r2SCAN predicts that tetragonal ZrNbBi intermetallic in I4/mmm, no. 139 has a bare intraband plasma frequency ħω_p of 3.08 eV, a lowest principal unscreened plasma frequency of 2.42 eV, a lowest volume plasmon energy E_p of 17.92 eV, a percentage of solar radiation absorbed by an opaque slab of 47 %, a T_lum (film thickness 10 nm) of 24 % and a spectral extent of optical hyperbolicity of 0.00 eV.